DFT results

Task: estimate the the study of a defect (r²SCAN, against HSE06's band edges) result for N on O's site in SrSiO3 (P-1).
Answer: defect formation enthalpy at mid-gap EF under the growth conditions most favourable to the defect 1.79 eV

Q: What does DD-r²SCANH with spin-orbit coupling give for rhombohedral Cd7Te6S (R3m, No. 160)?
A: The calculated bandgap is 1.16 eV.